DFT results

According to SevenNet-l3i5 (machine-learned potential), tetragonal VBa3O5 [I4/mcm, #140] has a volume per atom of 18.3 Å³ per atom.

At the PBE+U level, tetragonal Ir4Eu2BaGe16 [I4/mmm, #139] shows a volume per atom of 21.0 Å³ per atom.

According to DFT (PBEsol), gallium antimonide-I (biaxial ε∥ = +2%, (001) plane) has a volume per atom of 29.1 Å³ per atom.

According to PET-OMat-S (machine-learned potential), monoclinic CuAu2Pd2Co [Pm, #6] (biaxial ε∥ = +1%, (001) plane) has a volume per atom of 15.3 Å³ per atom.

According to DFT (PBE), PbSi5C5Sn [P3] has a volume per atom of 13.6 Å³ per atom.

According to PET-OMat-S (machine-learned potential), cation-ordered wurtzite WZn3N4 (biaxial ε∥ = -1.2%, (100) plane) has a volume per atom of 12.4 Å³ per atom.

According to DFT (PBEsol), Hf2TiMoC4 [C2/m] (-0.5% uniaxial strain along [010]) has a volume per atom of 11.1 Å³ per atom.

At the PET-OMAD-S (machine-learned potential) level, orthorhombic ordered Cd0.25Mg0.75S0.5Se0.5 [Cmm2, #35] (biaxial ε∥ = -0.75%, (001) plane) shows a volume per atom of 24.7 Å³ per atom.